DFT results

Calculations on a two-atom system of uncharged C and As in free space (lowest electronic state found, relative to the separate atoms) with scalar-relativistic r²SCAN (remark: not checked against measurements) yield an interaction potential at an internuclear distance of 1.5 Å of -3.748 eV.